[PBE] Ta2ZrN3 (space group No. 189), lattice parameters set to Ta2NbN3 values (remark: without LO-TO splitting): top optical phonon = 740 cm⁻¹
[PBEsol] In3GaTe4 (space group I422), -0.8% uniaxial strain along [001]: energy relative to the unstrained cell = 0.370 meV/atom, uniaxial stress, positive in tension = -0.471 GPa
[PBEsol] VTiGe2 (space group Cmmm): density of states within about 0.2 eV of the Fermi level = 0.718 states/eV per atom, mean Fermi velocity = 3.015 10⁵ m/s
[PBE] Li4V2Ga (space group No. 55): net moment = 0.00 μB per atom
[PBEsol] CsCrBr3 (space group No. 12), lattice parameters set to CsCrCl3 values: density of states within about 0.2 eV of the Fermi level = 0.447 states/eV per atom, spin polarisation near the Fermi level = 98.86 %, largest spin moment on one atom = 3.581 μB
[rSCAN] PbCdTe2 (space group P3m1): volume = 41.0 Å³ per atom
[PBEsol] Si3CGe2 (space group No. 8): energy of formation = 0.23 eV per atom
[GFN1-xTB (tight binding)] WMoSe4, sheet, +2% biaxial strain in its plane: mean electron mass = 0.52 electron masses